Crystal; Symmetry; System; Theory; Remark; Formation energy [eV]
Ge1 Sb4 Sn1 Te8; Pm, No. 6; neutral missing Sb atom (VSb) (site 2 of 4), 28-atom supercell, referenced to the pure elements; r2SCAN meta-GGA; doubtful: it includes the strain energy of another functional's geometry; 0.22
WMoIrRh; Pmmm; neutral W vacancy, 32-atom cell, from the pure elements; HSE06 hybrid DFT; doubtful: it includes the strain energy of another functional's geometry; 3.66
Cd1 Hg1 Mg1 Te3; P-4m2, No. 115; neutral native Hg interstitial (Hg_{i}), 24-atom supercell, referenced to the pure elements; vdW-DF2; doubtful: it includes the strain energy of another functional's geometry; 1.40
In3 Ir1 La3 Sn2; P31m, No. 157; neutral missing La atom (VLa), 27-atom supercell, referenced to the pure elements; r2SCAN meta-GGA; -; 3.18
ordered Mg0.25Zn0.75S; P3m1, No. 156; neutral missing Zn atom (VZn) (site 5 of 6), 48-atom supercell, referenced to the pure elements; r2SCAN meta-GGA; doubtful: it includes the strain energy of another functional's geometry; 4.71
As1 Ga6 In2 P7; Cm, No. 8; neutral Ga antisite on the P site (GaP) (site 2 of 5), 32-atom supercell, referenced to the pure elements; r2SCAN+D3(BJ); doubtful; 2.21
Hf1 Sn1 Te4; Cmc2_1, No. 36; neutral Xe interstitial defect (Xe_{i}), 36-atom supercell, referenced to the pure elements; PET-MAD-S 1.6 (machine-learned potential); doubtful: it includes the strain energy of another functional's geometry; 3.28
ordered Ge0.875Si0.125; P2_1/m, No. 11; neutral Si antisite on the Ge site (SiGe) (site 5 of 7), Ge-rich case, periodic cell with 64 atoms; PET-OMat-S (machine-learned potential); -; -0.03